Computed values

intermetallic Pd3PtNi6 (Cm, No. 8), Cm-ordered, unlike-pair fraction 41% / EAM (force field) / polycrystalline transverse sound velocity 2.046 km/s / θD from elastic constants 295.9 K